- La12Co6Ni (Im-3): r2SCAN ΘCW 208 K
- C₄H₁₄N₂O₁₀S₂V (P1̄, No. 2): r2SCAN+U+rVV10 ΘCW -2.2 K
- Ni₇UO₂(BO₄)₂(BO₃)₂ (Pnnm, No. 58): r2SCAN+U ΘCW 17 K
- Ba2CrO4 (Pnma): r2SCAN+U ΘCW -1.4 K